{"compound": "Cd2TiGeO6", "space_group": "R3", "system": "biaxially strained by -1% in the (0001) plane", "method": "DFT-PBE", "a [Å]": 5.207, "unit cell dimension c [Å]": 15.24, "ρ [g/cm³]": 6.146, "average nearest-neighbor distance [Å]": 1.967, "smallest first-neighbour distance of titanium [Å]": 1.916, "distance from titanium to the furthest atom in its first coordination sphere [Å]": 2.056}
{"compound": "RuNiAl2", "space_group": "P4/mmm", "system": "+2% biaxial strain in the (001) plane", "method": "PET-OMat-S (machine-learned potential)", "cell volume per atom [Å^3/atom]": 13}
{"compound": "ZrWS4", "space_group": "P-6m2", "method": "GFN1-xTB (tight binding)", "remark": "doubtful: it relaxed to a cell whose proportions differ from the given one's by over 8%", "electronic density of states near the Fermi level (within about 0.2 eV) [states/eV per atom]": 0.184}
{"compound": "MnGeO3", "space_group": "R3c", "method": "PET-OMat-S (machine-learned potential)", "remark": "not the ground state", "lowest q = 0 optical phonon frequency ν_opt (minus sign if imaginary) [cm⁻¹]": 153.0}